{"formula": "tetragonal Ga3Cr", "sg": "I4/mmm, tetragonal", "xc": "PET-OMat-S (machine-learned potential)", "remark": "not the ground state; without LO-TO splitting", "highest-frequency Γ mode without LO–TO splitting [cm-1]": 209}
{"formula": "Cs2TaOCl5", "sg": "I4mm", "xc": "GW (G₀W₀@HSE06)", "computed lowest direct bandgap [eV]": 6.179}